{"formula": "Co2NiSi6", "sg": "I4/mmm", "case": "(100) facet, 3.8 Å film", "xc": "PBE", "γ_surf [J/m2]": 1.52}
{"formula": "Sc3C2F", "sg": "P-3m1", "case": "(11-20) surface, 8.3 Å film", "xc": "vdW-DF2", "remark": "doubtful: it includes the strain energy of another functional's geometry", "γ_surf [J/m2]": 2.11}
{"formula": "ZrWN2", "sg": "P-6m2", "case": "(11-20) facet, 7.3 Å film", "xc": "PBE", "remark": "doubtful: it includes the strain energy of another functional's geometry", "γ_surf [J/m2]": 0.94}
{"formula": "MnSb", "sg": "P63/mmc", "case": "(11-20) surface, 8.0 Å film", "xc": "PBEsol", "γ_surf [J/m2]": 1.16}
{"formula": "CdZnO2", "sg": "R3m", "case": "(11-20) facet, 5.1 Å film", "xc": "r2SCAN", "γ_surf [J/m2]": 0.90}
{"formula": "Nb3CN2", "sg": "P-6m2", "case": "(11-20) facet, 6.0 Å film", "xc": "PBE", "γ_surf [J/m2]": 2.70}
{"formula": "fcc copper", "case": "(001) facet, 3.6 Å film", "xc": "PET-OMat-S (machine-learned potential)", "γ_surf [J/m2]": 1.62, "measured": "Cu (Fm-3m): mean surface energy 1.72 J/m² (at melting point)"}
{"formula": "FeB-type YPt", "sg": "Pnma", "case": "(010) facet, 4.5 Å film", "xc": "PBE", "remark": "doubtful: it includes the strain energy of another functional's geometry", "γ_surf [J/m2]": 1.27}
{"formula": "Al2Se3 (dialuminum triselenide)", "sg": "Cc", "case": "(010) facet, 10.0 Å film", "xc": "PBEsol+D3", "remark": "doubtful: it includes the strain energy of another functional's geometry", "γ_surf [J/m2]": 0.57}
{"formula": "tetragonal strontium acetylide", "sg": "I4/mmm", "case": "(110) facet, 8.7 Å film", "xc": "PBE", "γ_surf [J/m2]": 0.34}
{"formula": "SnBi", "sg": "I-4m2", "case": "(100) facet, 15.5 Å film", "xc": "PET-OMAD-S (machine-learned potential)", "γ_surf [J/m2]": 0.33}
{"formula": "B3 aluminium antimonide", "case": "(110) facet, 10.9 Å film", "xc": "PET-OMat-S (machine-learned potential)", "γ_surf [J/m2]": 0.55}
{"formula": "SnGeO4", "sg": "P21/c", "case": "(001) facet, 9.9 Å film", "xc": "PBE", "γ_surf [J/m2]": 1.18}
{"formula": "LaPd2Al2", "sg": "P4/nmm", "case": "(100) facet, 4.4 Å film", "xc": "PET-OMAD-S (machine-learned potential)", "γ_surf [J/m2]": 1.15}
{"formula": "α-Zr", "sg": "P63/mmc", "case": "(10-10) surface, 11.0 Å film", "xc": "EAM (force field)", "γ_surf [J/m2]": 1.35, "measured": "Zr (α (hcp), P63/mmc): mean surface energy 1.9 J/m²"}
{"formula": "hcp Cd", "sg": "P63/mmc", "case": "(0001) surface, 7.9 Å film", "xc": "RPBE", "γ_surf [J/m2]": 0.12, "measured": "Cd (phase not stated): mean surface energy 0.67 J/m² (573 K)"}
{"formula": "Li2TaNbO6", "sg": "R-3", "case": "(11-20) facet, 5.2 Å film", "xc": "SevenNet-l3i5+D3(BJ) (machine-learned potential)", "γ_surf [J/m2]": 1.11}
{"formula": "wurtzite ZnSe", "sg": "P63mc", "case": "(11-20) surface, 8.1 Å film", "xc": "PBE", "γ_surf [J/m2]": 0.26, "measured": "ZnSe (F-43m): surface energy 0.6 J/m² ((110) face, fracture energy, fracture experiments)"}
{"formula": "Sr2GaTaO6", "sg": "I4/m", "case": "(100) surface, 11.1 Å film", "xc": "PBE", "remark": "doubtful: it includes the strain energy of another functional's geometry", "γ_surf [J/m2]": 1.13}
{"formula": "Mg3Ru2", "sg": "P4132", "case": "(001) facet, 7.0 Å film", "xc": "PBEsol", "remark": "doubtful: it includes the strain energy of another functional's geometry", "γ_surf [J/m2]": 1.54}
{"formula": "FePt2Ni4", "sg": "R-3m", "case": "(11-20) facet, 6.6 Å film", "xc": "PBE", "γ_surf [J/m2]": 1.91}
{"formula": "GaAl5", "sg": "C2/m", "case": "(100) facet, 18.1 Å film", "xc": "PBE+rVV10L", "remark": "doubtful: it includes the strain energy of another functional's geometry", "γ_surf [J/m2]": 1.11}
{"formula": "Hf2TiC3", "sg": "P-3m1", "case": "(10-10) facet, 5.5 Å film", "xc": "PET-MAD-S 1.6 (machine-learned potential)", "γ_surf [J/m2]": 3.92}
{"formula": "zinc-blende cadmium monosulfide", "case": "(110) facet, 18.5 Å film", "xc": "Stillinger-Weber (force field)", "γ_surf [J/m2]": 0.92}
{"formula": "AlB2N3", "sg": "Cm", "case": "(010) facet, 5.3 Å film", "xc": "PET-MAD-S 1.6 (machine-learned potential)", "γ_surf [J/m2]": 1.54}
{"formula": "TiIn", "sg": "P4/mmm", "case": "(110) surface, 10.5 Å film", "xc": "PBE", "remark": "doubtful: it includes the strain energy of another functional's geometry", "γ_surf [J/m2]": 1.14}
{"formula": "MnHgSeTe", "sg": "P3m1", "case": "(11-20) facet, 4.4 Å film", "xc": "SevenNet-0 (machine-learned potential)", "remark": "not the ground state", "γ_surf [J/m2]": 0.18}
{"formula": "PdNi2", "sg": "Immm", "case": "(100) facet, 6.6 Å film", "xc": "PET-OMat-S (machine-learned potential)", "γ_surf [J/m2]": 1.95}
{"formula": "Ga2NP", "sg": "P3m1", "case": "(11-20) facet, 3.6 Å film", "xc": "CHGNet 0.3.0 (machine-learned potential)", "γ_surf [J/m2]": 0.25}
{"formula": "GaAl2Sb3", "sg": "Imm2", "case": "(010) facet, 6.5 Å film", "xc": "LAK", "remark": "doubtful: it includes the strain energy of another functional's geometry", "γ_surf [J/m2]": 0.70}
{"formula": "BaSeS", "sg": "Cc", "case": "(010) facet, 7.4 Å film", "xc": "PBE", "γ_surf [J/m2]": 0.54}
{"formula": "GeO2 (germanium(IV) oxide)", "sg": "P43212", "case": "(100) facet, 10.0 Å film", "xc": "PBEsol", "γ_surf [J/m2]": 0.46}